{"formula": "CO2 on the Al/Ni-terminated (110) surface of NiAl at an initial CO coverage of 8.5 nm⁻²", "case": "surface cell area 0.94 nm²", "xc": "r²SCAN+rVV10//rev-vdW-DF2", "remark": "the same calculation in rev-vdW-DF2 missed its lab check on clean surfaces", "adsorption energy (negative if bound) [eV]": -0.24}